Simulation summary

Calculations on Ba3Sc2ZrSO8 (space group C2/m) with PBEsol (remark: doubtful: the cell and its end members may not have kept one structure) yield a mixing energy relative to Ba3Sc2ZrO9 and Ba3Sc2ZrS9 in the P-3m1 structure of 7.650 meV per atom.